Calculated properties

| compound | space group | case | theory | result | experiment |
|---|---|---|---|---|---|
| TiAlSi | Cmcm | - | PBEsol+DMFT at 600 K with a fixed double counting, paramagnetic | paramagnet's gap by DMFT 0.0 eV; mass enhancement by DMFT 1.15; electronic heat capacity coefficient γ by DMFT, per formula unit 4.2 mJ/(mol K²); instantaneous local moment by DMFT 1.639 μB; lasting local moment by DMFT 0.14 μB | - |
| Al2VO5 | Cmcm | (001) face | r2SCAN+rVV10 | surface energy 1.22 J/m2 | - |
| CaRh5P3 | Cmcm | - | r2SCAN+DMFT at 600 K with a fixed double counting, paramagnetic | paramagnet's gap by DMFT 0.0 eV; mass enhancement by DMFT 1.10; electronic heat capacity coefficient γ by DMFT, per formula unit 7.6 mJ/(mol K²); largest instantaneous local moment along one axis by DMFT 1.18 μB; paramagnet's largest lasting local moment along one axis by DMFT 0.06 μB | - |
| HfMnAl | Imma | - | r²SCAN | shear modulus 87 GPa; Young's modulus 207 GPa | - |
| MnP-type IrSi | Pnma | - | GGA-PBEsol | formation energy -0.73 eV/atom | formation enthalpy = -133.89 kJ/mol |
| Ti2SnO6 | P-31m | - | r2SCAN+U+rVV10 | formation energy -2.83 eV/atom | - |
| Fe6Ga2B | Fm-3m | double counting: fixed, bands: pbesol, kelvin: 600 | PBEsol+DMFT at 600 K with a fixed double counting, paramagnetic | paramagnet's gap by DMFT 0.0 eV; mass enhancement by DMFT 3.34; electronic heat capacity coefficient γ by DMFT, per formula unit 237.0 mJ/(mol K²); paramagnet's largest lasting local moment along one axis by DMFT 1.41 μB; largest instantaneous local moment along one axis by DMFT 2.16 μB | - |
| chromium(III) fluoride | R-3c | - | r2SCAN+U | volume 11.6 Å³/atom | - |